Computed values

When Ru5Ir in R32 is calculated with rSCAN, the near-Fermi-level density of states (DOS, window half-width ≈ 0.2 eV) is 0.830 states/eV per atom.